First-principles data

[a fit to the RPA's screening (on r2SCAN's bands)] magnesium metasilicate (MgSiO₃) in Fddd: range-separation parameter μ = 1.48 Å⁻¹
[a fit to the RPA's screening (on r2SCAN's bands)] K2O in P63/mmc: range-separation parameter μ = 1.33 Å⁻¹
[a fit to the RPA's screening (on r2SCAN's bands)] magnesium metagermanate (MgGeO₃) in Cc: range-separation parameter μ = 1.33 Å⁻¹
[a fit to the RPA's screening (on r2SCAN's bands)] potassium chlorate (KClO₃) in I-43m: range-separation parameter μ = 1.40 Å⁻¹
[a fit to the RPA's screening (on r2SCAN's bands)] MgGa₂SiAs₄ in I-42m: range-separation parameter μ = 1.18 Å⁻¹
[a fit to the RPA's screening (on r2SCAN's bands)] bismuth oxyfluoride (BiOF) in R3: range-separation parameter μ = 1.15 Å⁻¹
[a fit to the RPA's screening (on r2SCAN's bands)] ZrSnS₃ in Pnma: range-separation parameter μ = 1.25 Å⁻¹
[a fit to the RPA's screening (on r2SCAN's bands)] niobium oxyphosphate (NbPO₅) in C2/c: range-separation parameter μ = 1.38 Å⁻¹
[a fit to the RPA's screening (on r2SCAN's bands)] SnGeSeS in P2₁/m: range-separation parameter μ = 1.22 Å⁻¹
[a fit to the RPA's screening (on r2SCAN's bands)] Ba₂Sr₃(BO₃)₃Br in C222₁: range-separation parameter μ = 1.36 Å⁻¹